Calculated properties

| Crystal | System | Functional | Remark | Energy of the saddle point relative to the starting site (without zero-point energy) [eV] |
|---|---|---|---|---|
| outward S diffusion at Si-terminated C54 TiSi$_2$(111) | axes a < b < c, 1.5 S atoms/nm², from its most stable site 2.15 to 4.3 Å deep to that up to 2.15 Å deep | BEEF-vdW on rescaled rev-vdW-DF2 geometries | not checked against measurements; the clean surface is partly reconstructed; metastable, as a structure with a displaced host atom lies over 1 eV lower; the saddle leads to a state with a displaced host atom; not the effective barrier, as the route passes a lower minimum that would trap the atom | 0.08 |
| diffusion of subsurface B toward the Co/Si-terminated CoSi$_2$(110) surface | 1.2 B atoms/nm², from the lowest-energy site at a depth of 2.15–4.3 Å to the lowest-energy site within 2.15 Å below the surface | BEEF-vdW on rescaled rev-vdW-DF2 geometries | not checked against measurements; a lower route may have been missed; the saddle leads to a state with a displaced host atom; not the effective barrier, as the route passes a lower minimum that would trap the atom | 0.86 |